DFT results

Crystal	Space group	Case	Theory	Ionization energy [eV]
Nb3N5	Cmcm	(001) surface, 5.2 Å film	DFT (LDA)	5.54
HfZrO4	Pmmn	(100) surface, 3.6 Å film	HSE06@PBE	7.41
monoclinic Sc2O3	C2/m	(100) face, 22.6 Å thick layer	PW91	6.56
rock-salt PbSe	Fm-3m	(001) face, 12.2 Å thick layer	DFT-PBEsol	4.43